r²SCAN predicts that an O atom (bonded to 2 In and 1 Ga; 3.93 Å from the defect) at interstitial H (charge -1; as H on metal; nearest metals Ga at 1.6 Å, Zn at 2.0 Å, Ga at 2.6 Å, Zn at 3.1 Å and In at 3.2 Å) in a-InGaZnO$_{4}$ at a low density of 5.53 g/cm³ (remark: such values missed their lab check; a learned potential made the glass; usually not the lowest form at this charge) has an oxygen-17 quadrupolar coupling C_Q of 4.90 MHz and an asymmetry η$_{Q}$ of the quadrupole coupling tensor of 0.20.